{"formula": "HgZn2S2Se", "sg": "P3m1", "xc": "AM05", "calculated gap between filled and empty levels [eV]": 0.000}
{"formula": "ordered MoSSe0.25Te0.75", "sg": "Pm", "case": "neutral tellurium vacancy (V_Te) (site 3 of 3), 24-atom simulation cell, with respect to the elemental phases", "xc": "DFT (r2SCAN)", "remark": "doubtful: it includes the strain energy of another functional's geometry", "formation energy [eV]": 2.1}
{"formula": "Heusler FeCo2Ge", "case": "(110) face, slab thickness = 6.1 Å", "xc": "DFT (PBE)", "surface energy [J/m²]": 1.7}
{"formula": "MnCoPdNi", "sg": "Pmm2", "case": "(110) surface, 6.4 Å film", "xc": "revPBE", "net magnetic moment [μB per atom]": 1.7}
{"formula": "Al3BP4", "sg": "Cm", "xc": "DFT (PBE)", "lattice constant a [Å]": 13.86, "lattice constant b [Å]": 3.703, "lattice constant c [Å]": 6.487, "density [g/cm³]": 2.421, "mean distance to the nearest neighbour [Å]": 2.195, "β of the conventional cell [°]": 117.3}
{"formula": "HfMoN2", "sg": "P-6m2", "case": "(11-20) face, slab thickness = 7.3 Å", "xc": "DFT (PBEsol)", "surface energy [J/m²]": 2.4}
{"formula": "ordered W0.25Mo0.75N", "sg": "P-6m2", "case": "neutral tungsten vacancy (V_W), 32-atom simulation cell, with respect to the elemental phases", "xc": "DFT-LDA", "remark": "doubtful: it includes the strain energy of another functional's geometry", "formation energy [eV]": 1.5}
{"formula": "Li4H4SeSO10", "sg": "P1", "xc": "PBE+D3(BJ)", "energy of mixing from Li2H2SeO5 and Li2H2SO5 in the P21 structure [meV/atom]": 0.834}
{"formula": "In6PSb5", "sg": "P-3m1", "xc": "DFT (PBEsol)", "calculated band gap [eV]": 0.0}
{"formula": "Pt2Si3", "sg": "P63/mmc", "case": "(0001) face, slab thickness = 12.1 Å", "xc": "DFT-LDA", "remark": "doubtful: it includes the strain energy of another functional's geometry", "surface energy [J/m²]": 1.4}
{"formula": "YNbB4", "sg": "Pmmm", "xc": "DFT (PBE)", "density of states within about 0.4 eV of the Fermi level [states/eV per atom]": 0.147}
{"formula": "Y3AgAu2Mg3", "sg": "Amm2", "xc": "DFT (PBEsol)", "formation energy [eV per atom]": -0.3}